Calculated properties

Q: What does r2SCAN+rVV10 with HSE06 band edges give for the point defect V(As) in BeCdSn₂As₄ in I4̄ (at the allowed chemical potentials that minimize its formation energy) (remark: further charges may be stable)?
A: The formation energy with the Fermi level at midgap is 1.26 eV.

Task: estimate the r2SCAN with HSE06 band edges result for the point defect V(Be) in Cd₄BeS₅ in I4̄ (at the allowed chemical potentials that minimize its formation energy) (remark: further charges may be stable).
Answer: formation energy with the Fermi level at midgap 2.09 eV